optB88-vdW//r²SCAN+rVV10 predicts that the reaction Zr(NMe2)4 → C8H23N4Zr* + H* (by C-H scission; Zr(NMe2)4 = tetrakis(dimethylamido)zirconium) at a full inhibitor layer of (dimethylamino)trimethylsilane (bound by SiMe3(NMe2) → SiC5H14N* + ½ H2; 2.0 per nm²), less one molecule per cell, on clean W(110) (A = 1.48 nm² per cell) (remark: not checked against measurements; other bonds change too) has a ΔETS (vs. separated reactants) of -1.29 eV, an activation barrier from the adsorbed state of 0.59 eV, a transition-state energy difference between the inhibited and uninhibited surfaces (inhibited − uninhibited, each at its best site) of 1.80 eV and an adsorbed-product state energy with respect to the isolated reactants of -2.45 eV.
ωB97M-V//r²SCAN+rVV10 predicts that the reaction [C4H7O2]* + Hf(NMe2)4 → NMe2* + [C4H7O2]Hf(NMe2)3 (Hf(NMe2)4 = tetrakis(dimethylamido)hafnium) at a full inhibitor layer of butanoic acid (bound by nPrCOOH + OH* → C4H7O2* + H2O; 3.4 per nm²), less one molecule per cell, on amorphous SiO2 with 4.1×10¹⁴ OH/cm² (A = 1.45 nm² per cell) (remark: not checked against measurements; a higher saddle may lie on the way; an unconfirmed saddle; one patch of a glass that a learned potential made; the slab has a lower form) has a ΔETS (vs. separated reactants) of 0.00 eV and an activation barrier from the adsorbed state of 1.09 eV.
HSE06-D3(BJ)//r²SCAN+rVV10 predicts that the reaction O-[C3H9Si]* + Hf(NMe2)4 → O-Hf(NMe2)3* + [C3H9Si]NMe2 (Hf(NMe2)4 = tetrakis(dimethylamido)hafnium) at a full inhibitor layer of methoxytrimethylsilane (bound by SiMe3(OMe) + H* → SiC3H9* + CH4O; 2.5 per nm²) on amorphous HfO2 with 6.7×10¹⁴ OH/cm² (A = 1.19 nm² per cell) (remark: not checked against measurements; an unconfirmed saddle; one patch of a glass that a learned potential made; other bonds change too) has a ΔETS (vs. separated reactants) of 0.89 eV and an activation barrier from the adsorbed state of 1.91 eV.
r²SCAN+rVV10 predicts that the reaction RuO4 → RuO3* + O* at a full inhibitor layer of aniline (bound by aniline → C6H6N* + ½ H2; 1.9 per nm²), less one molecule per cell, on clean Ru(0001) (A = 1.57 nm² per cell) (remark: not checked against measurements; an unconfirmed saddle) has a ΔETS (vs. separated reactants) of -5.36 eV and a transition-state energy difference between the inhibited and uninhibited surfaces (inhibited − uninhibited, each at its best site) of -0.10 eV.
optB88-vdW//r²SCAN+rVV10 gives the reaction N-H* + HfI4 → N-HfI3* + HI at a full inhibitor layer of acetylacetone (enol) (bound by Hacac + NH2* → C5H7O2* + NH3; 3.4 per nm²), less one molecule per cell, on amorphous Si3N4, surface groups: 4.3 NH2/nm² + 4.3 NH/nm² (A = 1.16 nm² per cell) (remark: not checked against measurements; from a constrained structure, not a true saddle; its edge-sharing tetrahedra may be unusually reactive; one patch of a glass that a learned potential made; the slab has a lower form) a ΔETS (vs. separated reactants) of 1.39 eV, an activation barrier from the adsorbed state of 3.06 eV and a transition-state energy difference between the inhibited and uninhibited surfaces (inhibited − uninhibited, each at its best site) of 2.71 eV.
r²SCAN+rVV10 predicts that the reaction [C3H7O]* + MoO2Cl2 → Cl* + [C3H7O]MoO2Cl at a full inhibitor layer of isopropanol (bound by iPrOH + OH* → C3H7O* + H2O; 3.6 per nm²), less one molecule per cell, on amorphous Al2O3 with 7.2×10¹⁴ OH/cm² (A = 1.11 nm² per cell) (remark: not checked against measurements; an unconfirmed saddle; one patch of a glass that a learned potential made; the slab has a lower form) has a ΔETS (vs. separated reactants) of -0.41 eV and an activation barrier from the adsorbed state of 0.85 eV.
rev-vdW-DF2//r²SCAN+rVV10 predicts that the reaction [C4H9S]* + HfCpCl3 → Cl* + [C4H9S]Hf(C5H5)Cl2 (HfCpCl3 = trichloro(cyclopentadienyl)hafnium) at a full inhibitor layer of butanethiol (bound by BuSH → C4H9S* + ½ H2; 6.1 per nm²) on clean Cu(111) (A = 1.48 nm² per cell) (remark: not checked against measurements; a surface atom is drawn up, over an unknown barrier; an inhibitor lifts off the surface, over an unknown barrier; from a constrained structure, not a true saddle) has a ΔETS (vs. separated reactants) of 2.73 eV and an activation barrier from the adsorbed state of 3.08 eV.